Compound, Case, Method, Remark, Result
"near-interfacial V_O in an amorphous La2O3/HfO2 bilayer, both layers amorphous", "1.3 Å from interface 1 in a-HfO2, coordinated by 3 Hf and 1 La", HISS, one site in one model; the glass itself may hold the carrier; the defect moves or rebonds away from this site; a lower structure may be missing; the same calculation in HSE06 missed its lab check, "E(+2/0) − EV, with EV of amorphous La2O3 4.42 eV"
an O vacancy with added F near the interface of amorphous La2O3 on amorphous SiO2, 1.8 Å into the amorphous La2O3 from interface 1, HISS, one site in one model; the glass itself may hold the carrier; includes a wider rearrangement of the stack; the same calculation in HSE06 missed its lab check, "E(+1/-1) − EV, with EV of amorphous La2O3 4.88 eV"